Computed values

Crystal & Space group & Case & Theory & Result \\
\hline
Zr2NO & R-3m & at 10 GPa & DFT-PBEsol & unit cell dimension a 3.176 angstrom; unit-cell edge length c 15.62 angstrom; density 7.758 g/cm^3; average nearest-neighbor distance 2.228 angstrom; shortest O–neighbor distance in the first coordination shell 2.293 angstrom; distance from O to its farthest first-shell neighbor 2.293 angstrom \\
Ga2B2N3P & Pmm2 & at 8 GPa & PBE+D3(BJ) & unit cell dimension a 2.622 angstrom; cell length b 2.824 angstrom; unit-cell edge length c 10.97 angstrom; density 4.784 g/cm^3; average nearest-neighbor distance 1.727 angstrom; shortest Ga–neighbor distance in the first coordination shell 1.838 angstrom \\